Computed values

At the PBE+D3(BJ) level, WSSe (P-3m1, trigonal) (+1% uniaxial strain parallel to [11-20]) (remark: doubtful) shows an electron band mass of 0.52 mₑ.
At the DFT (PBEsol) level, SiO2 (Ima2) (-1.6% biaxial strain in the (001) plane) shows an electron band mass of 0.60 mₑ. Measurements on SiO2 (amorphous) find an electron mass of 0.5 m_e (film, tunnelling effective mass, thermally grown thin oxide, Fowler-Nordheim tunnelling).